vacancy-compensated Lu-doped HfO₂ (monoclinic, P21/c) with 6.25% Lu on cation sites and 1.56% vacancies on O sites, clamped to the polar phase's (001) plane at -2% biaxial strain, in its own lowest orientation, one quasi-random Hf30Lu2O63 cell; r²SCAN+rVV10; Z*(Lu), mean: 3.81 e; Z*(Hf), mean: 5.12 e; Z*(O), mean: -2.56 e